Q: What does rev-vdW-DF2 give for Sc(CH3C(O)CHC(CH2)O)(acac) adsorbed on Al/Sc-terminated Al3Sc(111) (acac: acetylacetonate)?
A: The smallest bond length between Sc of the adsorbate and Al of the surface is 2.88 angstrom, the shortest Sc_ads–Sc_surf distance is 3.66 angstrom, the smallest bond length between C of the adsorbate and Sc of the surface is 2.44 angstrom, the smallest bond length between O of the adsorbate and Sc of the surface is 2.21 angstrom, the smallest bond length between C of the adsorbate and Al of the surface is 2.30 angstrom and the smallest bond length between O of the adsorbate and Al of the surface is 1.86 angstrom.